Simulation summary

Crystal; Functional; Remark; Result
hexagonal AuSn(10-11)/cubic ScAuSn(100) contact; r²SCAN+rVV10 with HSE06 band edges; this method failed a lab check: a barrier's change between two metals on one substrate; "Schottky barrier to the conduction band 0.205 eV; Schottky barrier to the valence band -0.0496 eV"
hexagonal Pt2Si3(0001) grown on cuprite Cu2O(111); r²SCAN+rVV10; -; "shortest nearest-neighbour distance across the interface 1.64 Å; interfacial dipole -0.306 eV"
ZnMgSe (50% Zn)/ZnMgSe (87.5% Zn) interface, (001) orientation, at the in-plane lattice constant of GaAs; HSE06 + spin-orbit coupling; -; "band offset CBM(Zn0.875Mg0.125Se) − CBM(Zn0.5Mg0.5Se) -0.167 eV; band offset VBM(Zn0.5Mg0.5Se) − VBM(Zn0.875Mg0.125Se) -0.282 eV; calculated E_g(Zn0.5Mg0.5Se) 2.87 eV; calculated E_g(Zn0.875Mg0.125Se) 2.42 eV"
tetragonal CdZnTe2(100) [zincblende (110)]/hexagonal MoSe2(0001); r²SCAN+rVV10 with HSE06 band edges; -; "band offset VBM(CdZnTe2) − VBM(MoSe2) 0.0329 eV; band offset CBM(CdZnTe2) − CBM(MoSe2) 0.161 eV"
Os/InAlAs2(001) stack; r²SCAN with HSE06 band edges; "this method failed a lab check: a barrier's change between two contacts on one III–V crystal; this method failed a lab check: a barrier's change between two nitrides or other such compounds on Si or Ge"; "Schottky barrier to the conduction band 0.606 eV; Schottky barrier to the valence band 0.754 eV"
tetragonal ThOS(001)/tetragonal Ba2SnO4(001); r²SCAN+rVV10 with HSE06 band edges; -; "band offset VBM(ThOS) − VBM(Ba2SnO4) -0.633 eV; band offset CBM(ThOS) − CBM(Ba2SnO4) -3.21 eV"
Pt3Ti on amorphous ZrO2; r2SCAN; a learned potential made the glass; "workfunction of the detached gate metal 4.57 eV; unrelaxed W_sep 2.02 J m⁻²"
scheelite-type CaZnF4(112)/orthorhombic K2Se3(110); r²SCAN+rVV10 with HSE06 band edges; -; "band offset VBM(CaZnF4) − VBM(K2Se3) -4.77 eV; band offset CBM(CaZnF4) − CBM(K2Se3) 1.57 eV"